Calculated properties

Calculations on the gas-phase ligand exchange SiBr4 + GeH4 → SiHBr3 + GeH3Br with transition-state theory with Eckart tunneling on ωB97M-V//ωB97X-D3(BJ) (remark: not checked against measurements) yield a log10 of the high-pressure-limit rate constant (cm³ molecule⁻¹ s⁻¹) at 100 °C of -40.4, a log10 of the high-pressure-limit rate constant (cm³ molecule⁻¹ s⁻¹) at 200 °C of -34.6, a log10 of the high-pressure-limit rate constant (cm³ molecule⁻¹ s⁻¹) at 300 °C of -30.8 and a log10 of the high-pressure-limit rate constant (cm³ molecule⁻¹ s⁻¹) at 400 °C of -28.1. With r²SCAN on HSE06 geometries, we obtain for a Mg–Ge defect pair (Mg_Al–Ge_Al) in alpha-aluminum(III) oxide [R-3c, No. 167] (charge +1, spin 1/2, about C1 symmetry, nucleus: Al with 6 O at 1.79 to 2.22 Å, 2.22 Å from the atom with the most spin) (remark: HSE06, which gave the structure, may spread the hole too far) an e²qQ/h of ²⁷Al of 4.51 MHz and a Voronoi atomic spin population ρ of -0.001 electrons. Calculations on cubic carborundum [F-43m, No. 216] (under [221] uniaxial tensile stress) with r2SCAN yield a strain perpendicular to both the pulling direction and [1-10] at 1% axial extension of -0.2 %, a strain perpendicular to both the pulling direction and [1-10] at 2.5% axial extension of -0.6 %, a strain perpendicular to both the pulling direction and [1-10] at 5% axial extension of -1.1 %, a strain perpendicular to both the pulling direction and [1-10] at 7.5% axial extension of -1.7 %, a strain perpendicular to both the pulling direction and [1-10] at 10% axial extension of -2.2 % and a strain perpendicular to both the pulling direction and [1-10] at 12.5% axial extension of -2.7 %. Calculations on a Sc–Mn defect pair (Sc_Ga–Mn_Ga) in gallium mononitride (charge -1, spin 5/2, about Cs symmetry, nucleus: N with 3 Ga at 1.90 to 1.91 Å and 1 Mn at 2.07 Å, 2.07 Å from the atom with the most spin) with HSE06 yield a smallest-magnitude principal value of the ¹⁴N hyperfine tensor of 0.93 MHz, a principal component of A(¹⁴N) with the second-largest magnitude of 0.95 MHz, a largest-magnitude principal value of the ¹⁴N hyperfine tensor of 1.87 MHz and a core spin-polarisation contribution to the ¹⁴N Fermi contact term of -0.25 MHz. With rev-vdW-DF2 on r²SCAN+rVV10 geometries, we obtain for one CO molecule in vitreous GeSe₂ (energetically preferred site in one glass model, centered 3.63 Å from the nearest atom of the unperturbed network, closest approach C–Se at 3.45 Å) (remark: not checked against measurements; a learned potential made the glass) an energy of solution from the gas phase (negative if energetically favourable) of -0.27 eV. Calculations on the band of the umbrella of CH3 bonded to N (6 modes per cell) at the reacting site after the step O-H* + Mo(NMe2)4 → O-Mo(NMe2)3* + HNMe2 on alpha-cristobalite SiO₂ (101) surface carrying 4.9 × 10¹⁴ single silanols/cm² (cell covering 1.6 square nanometres) with r²SCAN+rVV10 (remark: not checked against measurements; the product may have lower forms) yield an IR intensity per cell from the dynamic dipole normal to the surface of 1.7 km/mol. With optB86b-vdW on r²SCAN geometries, we obtain for vacancy-assisted Ti migration in orthorhombic iridium monosilicide [Pnma, No. 62] (Ir-site species + V_Ir pair, cell setting with b < a < c) (remark: not checked against measurements; an upper bound; activation energies built on it missed their lab check) an activation energy for migration in the [010] direction of 2.97 eV, an upper estimate of the hopping barrier for two-dimensional migration within the (001) plane of 3.23 eV, an upper bound on the 3D migration barrier of 3.54 eV and a highest saddle-point energy for solute jumps, relative to the most stable solute–vacancy pair of 2.75 eV. Calculations on interstitial O in amorphous Ga-Zn oxide (Ga:Zn = 2:1) (mean over 3 sites with 3 Ga around the defect's anion, Fermi level at the conduction band minimum, against ½O2) with HSE06 (remark: a learned potential made the glass; not checked against measurements, and a related check on crystals missed) yield a formation energy of the defect in the -2 charge state of -1.97 eV. Calculations on interstitial O near the HfO₂/Si(001) interface (0.6 Å into the Si from interface 1, the upper (001) face of Si against HfO2, bonded to 2 Si at charge 0, bonded to 1 Hf + 1 Si at charge -2, Fermi level at the VBM of Si, against O2 molecules) with HSE06 (remark: one site in one model; its depth differs with its charge; not checked against measurements) yield a formation energy, charge state -2 of 0.08 eV. With r²SCAN+rVV10, we obtain for the etch step *AsH2 + *AsH → *As + AsH3(g) (AsH3 forming from AsH2 and a neighbouring AsH; once the site has reacted with 3 HBr) on clean In₀.₅Ga₀.₅As(110) surface (computational cell spanning 1.46 nm² in the surface plane) (remark: not checked against measurements; a better way to the gas may need less; a higher saddle may lie on the way; the alloy is an ordered stand-in; the initial surface may have a lower form) an overall energy barrier (largest increase from any state to a subsequent one, including desorption) of 1.87 eV. Calculations on a Hf atom (bonded to 5 O at 1.98 to 2.17 Å and 1 F at 2.72 Å; bonded to the added F; 0.9 Å into the amorphous HfO2 from the interface) at an O vacancy with added F (charge +1; 0.9 Å into the amorphous InGaZnO4 from the interface) in a stack of amorphous HfO2 on amorphous InGaZnO4 with HSE06 ΔSCF (remark: atoms' shifts narrowly missed their lab check; one small model of the interface; includes a wider rearrangement of the stack; the frozen core made Hf's shifts 21% too large in test molecules) yield a Hf 4f BE shift vs. the same atom without the defect of -0.31 eV. Calculations on a Ga atom (bonded to 6 O; 3.99 Å from the defect) at an O vacancy with one H 2.3 Å away (charge -1; as H on metal; the missing O was bonded to 1 In, 2 Ga and 1 Zn; the metals nearest to the vacant site are Ga at 1.6 Å, In at 1.7 Å, Ga at 2.5 Å, Zn at 2.6 Å and In at 3.7 Å) in a-InGaZnO (In:Ga:Zn = 1:2:1) with LAK on r²SCAN geometries (remark: such values missed their lab check; a learned potential made the glass; metals trap two of the electrons, and in HSE06 such forms are almost never as stable as charge +1) yield a ⁷¹Ga quadrupolar coupling constant C_Q of 20.2 MHz. Calculations on a Na–Ag defect pair (Na_Cd–Ag_Cd) in cadmium(II) telluride (charge 0, Cs symmetry, local vibrational mode: the 3rd highest of 4 found about its light atoms) with r2SCAN (remark: may lie within the host's longitudinal optical band) yield a modal KE fraction (nearby Te, maximum of 3 values) of 0.05, a fraction of the mode's kinetic energy on a Te atom 3.12 Å from the defect's Na atom (smaller fraction of 2 such atoms) of 0.04, a normalized kinetic energy distribution (KED) weight of the Te atom contributing 2nd most to the mode out of 3 nearby of 0.04, a fraction of the mode's kinetic energy on a Te atom 3.11 Å from the defect's Na atom of 0.04 and a modal KE fraction (nearby Te, 3rd highest value of 3) of 0.03. With r²SCAN+rVV10, we obtain for the (001) surface of anatase TiO₂, initially clean, following adsorption of 5.5 HBr nm⁻² (simulation cell with a 1.28 nm² cross-section parallel to the surface) (remark: a rebuilt layer, which a real surface needn't reach; the starting surface has a lower form) an average Bader charge, before surface modification, on surface Ti atoms that receive 1 added Br of 2.29 e, an average Bader charge on surface Ti atoms with 1 added Br, after surface modification of 2.28 e, a mean Ti–O back-bond length before modification, for back bonds that stay intact, surface Ti bonded to 1 of the added Br of 1.945 Å and a mean d(Ti–O) of intact back bonds, post-modification, surface Ti with 1 added Br of 1.937 Å. With LC-ωPBE-D3(BJ)/SMD//B3LYP-D4 with no outer waters and a literature proton hydration energy, we obtain for the aqueous deprotonation with ligand loss [Fe(C₄H₅O₆)(H₂O)₄]⁺ → [Fe(C₄H₄O₆)(H₂O)₃] + H₂O + H⁺ (ligand, in any protonation state: L-tartrate) (remark: the same calculation in ωB97M-V/SMD missed its lab check; the method's mean absolute error on like measurements is 4.1 log units) an acidity constant pK_a at 25 °C of 1.2. Calculations on the reaction Te-O + H2O → Te-OH + H-O of one molecule with one Te-O bond in vitreous TeO₂ (once the molecule has reacted with one 2.11 Å bond between the attacked Te (bonded to 4 O) and the leaving O (bonded to 2 Te, bond angle 125°), selected for its low transition state) with r²SCAN+rVV10 (remark: a learned potential made the glass; other bonds change too) yield a distance between the attacked Te and the leaving O of 3.40 Å, an interatomic distance from the attacked Te center to the O of the reacting molecule of 2.21 Å, a d(O_molecule–H_transferred) of 1.71 Å and a distance of the transferred hydrogen atom from the leaving oxygen atom of 1.00 Å. With r2SCAN, we obtain for Bi substituted at the Ta position in non-crystalline Ta₅₀N₃₂O₁₈ (site average) (remark: not checked against measurements; a learned potential made the glass; some hops end in hardly any well; some hops differ from the host atom's; only 2 sites gave a value; sites were chosen for an easy hop of the host's atom) a vacancy-hop activation energy relative to Ta self-diffusion (migration barrier difference minus binding energy) of -1.06 eV. With binary-encounter-Bethe (BEB) theory on G0W0 levels//ωB97X-D3(BJ), we obtain for gaseous La(iPr-fmd) (name: (N,N'-diisopropylformamidinato)lanthanum) (remark: not checked against measurements; a ground state's spin is unsure) a total ionisation cross section σ_ion for 8 eV electrons of 5.01 Å², a total ionisation cross section σ_ion for 10 eV electrons of 7.12 Å², a total ionisation cross section σ_ion for 12 eV electrons of 8.91 Å², a total ionisation cross section σ_ion for 15 eV electrons of 12.3 Å², a total ionisation cross section σ_ion for 20 eV electrons of 18.4 Å² and a total ionisation cross section σ_ion for 30 eV electrons of 26.6 Å². With HSE06, we obtain for a Si vacancy containing 4 extra H near the interface of an amorphous SiO₂ film on amorphous InGaZnO₄ (z = 1.8 Å into amorphous SiO₂, with z = 0 at interface 1) (remark: one site in one model; this method missed its lab check) an isotropic hyperfine coupling constant A_iso of the 17O nucleus with the most spin density, charge state +1 of -21.0 MHz. With r²SCAN on HSE06 geometries, we obtain for a Si–Al defect pair (Si_Hf–Al_Si) in tetragonal hafnium(IV) silicate [I4₁/amd, No. 141] (charge 0, spin 1/2, about C1 symmetry, nucleus: O with 1 Si at 1.63 Å and 2 Hf at 2.13 to 2.24 Å, 4.92 Å from the atom with the most spin) (remark: a lower, rearranged state exists; in a test radical the isotropic part was over 25% off the all-electron value) a ¹⁷O isotropic hyperfine coupling constant of -4.96 MHz and a ¹⁷O anisotropic hfi parameter (A∥ − a)/2 of -3.90 MHz. With r²SCAN+rVV10, we obtain for the band of the bend of OH bonded to three Y (the higher in wavenumber of 2 such; one mode per cell) at the reacting site before the step O-H* + SiMe3(NMe2) → O-SiMe3* + HNMe2 on (111)-oriented bixbyite Y₂O₃ with a hydroxylated surface (bridging OH: 3.1 nm⁻²) (cell covering 1.9 square nanometres) (remark: not checked against measurements) an IR intensity per cell from the dynamic dipole normal to the surface of 0.5 km/mol. Calculations on B on Mg's site next to Li on Mg's site in MgO [Fm-3m] (charge 0, atom: O with 1 B at 1.40 Å, 4 Mg at 2.17 to 2.47 Å and 1 Li at 2.23 Å, 1.4 Å from the defect) with HSE06 ΔSCF on r²SCAN geometries (remark: such values missed their lab check) yield an O 1s core-level shift (CLS) referenced to the ideal bulk crystal of 1.68 eV. Calculations on the etch step *ZrF3 + HF(g) → *ZrF3-F + H (on 1 F) (HF splitting its H-F bond; once the site has reacted with 3 HF) on bare monoclinic ZrO2(001) (1.07 nm² cell) with r²SCAN+rVV10 (remark: the surface is metastable, as it has a lower form) yield a Zr-F distance at the transition state (a bond that the reaction forms) of 2.49 Å and a fluorine–hydrogen separation in the transition state for the bond that breaks of 1.01 Å. With r2SCAN, we obtain for an O atom (bonded to 4 In; 2.35 Å from the defect) at interstitial H (charge -1; as a hydroxyl; nearest metals In at 2.4 Å, In at 2.5 Å, In at 2.7 Å, In at 2.9 Å and Ga at 3.2 Å) in a-InGaZnO (In:Ga:Zn = 10:1:1) (remark: not checked against measurements; a learned potential made the glass; it may ionize in a larger cell; metals trap two of the electrons, and in HSE06 such forms are almost never as stable as charge +1; includes a lasting rearrangement of the glass; without the cell's charged background, about 0.2 eV higher per unit of positive charge; with the core hole its sign may differ) an initial-state O 1s binding energy relative to the average for oxygen in the defect-free film of 0.21 eV and an initial-state contribution to the O 1s binding energy shift, referenced to the same atom with no defect present of -0.41 eV. With optB88-vdW on rev-vdW-DF2 geometries, we obtain for an ordered monolayer of the phosphonic acid C6H2F5O3P (R-PO(OH)2 → RPO3H* + ½ H2, R = pentafluorophenyl) on unmodified silver (111) (3.47 molecules/nm², 2 per cell) (remark: not checked against measurements; noisy by about 0.05 eV) a WF of the uncoated surface of 4.78 eV. With DD-PBE0 on HSE06 geometries, we obtain for Zn substituting for Al (Zn_Al) in aluminium nitride (charge 0, spin 1/2, about C3v symmetry, nucleus: N with 3 Al at 1.90 Å and 1 Zn at 2.23 Å, with the most spin) a ¹⁴N isotropic hyperfine coupling constant of 17.7 MHz, an axial part b of the ¹⁴N hyperfine interaction (A∥ = a_iso + 2b) of 29.6 MHz, a CQ(¹⁴N) of 5.36 MHz and a Voronoi atomic spin population ρ of 0.618 electrons. With ωB97M-V/SMD//B3LYP-D4, we obtain for HF-induced splitting of Cd(OH)(H₂O)₂-SH (CdS model cluster) at its Cd–S bond under aqueous conditions (plus 3 explicit H2O, etchant conc. 1 M, route beginning with attachment of the incoming group to the metal) (remark: this method missed its lab check; the metal has fewer neighbors than in many solids, so may react far more easily than its film; the metal may hold too few waters; ωB97M-V's barriers on metals are below measured ones) a ΔG‡(25 °C, largest rise from reactants or any earlier minimum) of 63.9 kJ/mol and a base-10 logarithm of the per-bond Eyring rate in s⁻¹ at 25 °C and an etchant concentration of 1 mol L⁻¹ of 1.6. Calculations on a Ga atom (bonded to 5 O; 3.36 Å from the defect) (the lower in coupling of 2 such) at an O vacancy holding one H (charge -1; as H on metal; the missing O was bonded to 2 In and 2 Ga; nearest metals In at 1.8 Å, Ga at 2.0 Å, In at 2.1 Å, Ga at 2.5 Å and Ga at 3.7 Å) in a-In-Ga-O (cation ratio In:Ga = 1:2) with r2SCAN (remark: such values missed their lab check; a learned potential made the glass; metals trap two of the electrons, and in HSE06 such forms are almost never as stable as charge +1) yield a ⁷¹Ga quadrupolar coupling constant C_Q of -14.4 MHz and a ηQ of 0.50. Calculations on a Zn atom (bonded to 4 O; to 5 O without the defect; 2.31 Å from the defect) at an O vacancy (charge 0; the missing O was bonded to 2 In and 2 Zn; nearest metals Zn at 1.7 Å, In at 1.9 Å, In at 2.3 Å, Zn at 2.3 Å and Zn at 2.9 Å) in amorphous In-Zn oxide (In:Zn = 1:5) with r2SCAN (remark: such values missed their lab check; a learned potential made the glass; it may ionize in a larger cell) yield a ⁶⁷Zn C_Q of 13.8 MHz and a ηQ of 0.30. Calculations on a Ga atom (neighbours O at 1.82, 1.82, 1.88 and 1.89 Å; nearest metal Ga at 2.93 Å; 3.99 Å from the defect) at an O vacancy holding one H (charge 0; as H on metal; the missing O was bonded to 1 In, 1 Ga and 1 Zn; nearest metals In at 2.1 Å, Zn at 2.1 Å, Ga at 3.0 Å, Ga at 3.5 Å and Zn at 3.7 Å) in underdense amorphous InGaZnO₄ of density 4.75 g/cm³ with r2SCAN (remark: not checked against measurements; a learned potential made the glass; this method's Ga and In couplings were 30 to 70% too small in two measured radicals; the isotropic part lacks core polarization; this form is never the stable one in HSE06) yield a ⁶⁹Ga isotropic hyperfine coupling constant of 27.8 MHz, a smallest-magnitude principal component of the ⁶⁹Ga HFC tensor of 26.3 MHz, a ⁶⁹Ga hyperfine coupling Ayy (intermediate-magnitude principal value) of 26.7 MHz and a largest-magnitude principal value of the ⁶⁹Ga hyperfine tensor of 30.3 MHz. Calculations on near-interface nitrogen vacancy in a-Al₂O₃/a-Si₃N₄ (d = 3.1 Å from interface 2 into a-Si₃N₄, local coordination 3 × Si) with HSE06 (remark: one site in one model; not converged with the cell's size; this method missed its lab check) yield an effective correlation energy U_eff at charge state 0 of -0.93 eV. Calculations on the tetragonal P42/nmc phase of HfO₂ in which lanthanum replaces 12.5% of the cations, filling consecutive cation planes normal to the polar phase's b axis one at a time, and 3.12% of the oxygen atoms are removed for charge balance (relaxed lattice, Hf₂₈La₄O₆₂ simulation cell) with r2SCAN (remark: not checked against measurements; the tetragonal cell is distorted, and is tetragonal only on average) yield a pseudocubic lattice parameter, shortest axis of 5.143 Å, a median of the three pseudocubic lattice parameters of 5.167 Å and a length of the longest pseudocubic cell edge of 5.181 Å.